DFT results

Formula  Symmetry  Case  Method  Remark  Result  experiment
WFeCo2P2  Pmc2_1, orthorhombic  -  PBE  -  volume 11.6 Å³/atom  -
ZrTi2V2N5  Immm, orthorhombic  +0.5% isotropic strain within the (001) plane  PBE  -  density of states within about 0.2 eV of the Fermi level 0.619 states/eV per atom; energy relative to the unstrained cell 0.781 meV/atom; mean in-plane stress, positive in tension 2.627 GPa  -
Be4AgZn  F-43m  -  PET-OMat-S (machine-learned potential)  -  lowest optical phonon at the zone centre (negative if imaginary) 157.8 cm⁻¹  -
Mg3Zn4O7  R3m, rhombohedral  R3m chemical order, 29% hetero-pairs  PBEsol  -  lattice constant a 3.231 Å; lattice constant c 55.12 Å; density 4.462 g/cm³; mean distance to the nearest neighbour 1.972 Å  -
Zn2HfSnO6  R3  -  SevenNet-l3i5+D3(BJ) (machine-learned potential)  -  volume 11.6 Å³/atom  -
ZrTe  F-43m  -  revTPSS  -  density of states within about 0.2 eV of the Fermi level 1.582 states/eV per atom; mean Fermi velocity 2.458 10⁵ m/s; energy relative to the Pnma structure 976.1 meV/atom  -
Ti3C2Al  P63/mmc  -  PET-OMat-S (machine-learned potential)  -  volume 12.8 Å³/atom  -
In3PSb2  I4/mmm  -  PBE  -  computed band gap 0.00 eV  -
NbTi3C2Si2  Pmm2  -  PET-OMAD-S (machine-learned potential)  -  volume 13.5 Å³/atom  -
NaFeAs3O9  P-6c2, hexagonal  -  PBE+U  -  largest spin moment on one atom 3.760 μB  -
Ti8Si7Ge  Fmmm, orthorhombic  -  PW91  -  density of states within about 0.4 eV of the Fermi level 0.598 states/eV per atom  -
Zn5Se2Te3  R3m, rhombohedral  -  PBEsol  -  lattice constant a 4.177 Å; lattice constant c 51.02 Å; density 5.606 g/cm³; mean distance to the nearest neighbour 2.525 Å; shortest distance from Te to its first shell of neighbours 2.590 Å; longest distance from Te to its first shell of neighbours 2.627 Å  -
NbMoTe4  P-6m2, hexagonal  -  rev-vdW-DF2  -  volume 25.9 Å³/atom  -
calcite calcium carbonate  -  at 4 GPa  PBEsol  -  lattice constant a 4.972 Å; lattice constant c 16.31 Å; density 2.856 g/cm³; mean distance to the nearest neighbour 1.495 Å; shortest distance from Ca to its first shell of neighbours 2.310 Å; longest distance from Ca to its first shell of neighbours 2.310 Å  CaCO3 (calcite, R-3c) at ambient pressure: a = 4.994, c = 17.08 Å, density 2.7 g/cm³
MoAlN2  P3m1, trigonal  -  PBEsol  -  density of states within about 0.2 eV of the Fermi level 0.730 states/eV per atom; mean Fermi velocity 2.392 10⁵ m/s  -
Hf4TiN5  I4/mmm, tetragonal  -  PET-MAD-S 1.6 (machine-learned potential)  -  shear modulus (Hill average) 131.6 GPa; Young's modulus (Hill average) 331.5 GPa; elastic constant C11 402.6 GPa; elastic constant C12 206.4 GPa; elastic constant C13 96.71 GPa; elastic constant C33 469.2 GPa  -
Li16TaNbP8O  R3, rhombohedral  +1.5% isotropic strain within the (0001) plane  PBEsol  -  strain normal to the (0001) plane -0.931 %  -
TaNbO5  Pmn2_1, orthorhombic  +1.6% isotropic strain within the (001) plane  PBE  -  computed band gap 2.32 eV  -
PbSi4C5  R3m, rhombohedral  -  PBE  -  density 5.272 g/cm³; mean distance to the nearest neighbour 1.915 Å; lattice constant a 3.218 Å; lattice constant c 40.00 Å; mean distance from the Pb site to its 4 nearest neighbours 2.185 Å  -
L12 Ni3Pt  Pm-3m  -  vdW-DF-cx  doubtful: it includes the strain energy of another functional's geometry  formation energy -0.06 eV/atom  -
Ag2InGaSe4  I-4, tetragonal  -  r2SCAN  -  elastic constant C33 63.57 GPa; elastic constant C44 19.89 GPa; Poisson's ratio (Hill average) 0.371; longitudinal speed of sound in a polycrystal 3.641 km/s; transverse speed of sound in a polycrystal 1.651 km/s; elastic Debye temperature 186.0 K  -
Ta2NbSi6  C222, orthorhombic  +2% isotropic strain within the (001) plane  r2SCAN  -  volume 14.9 Å³/atom  -
WMo3N4  C2/m, monoclinic  +0.75% isotropic strain within the (001) plane  PBE  -  volume 10.2 Å³/atom  -
FePtNi  P3m1, trigonal  -1% isotropic strain within the (0001) plane  PBEsol  -  strain normal to the (0001) plane 0.681 %  -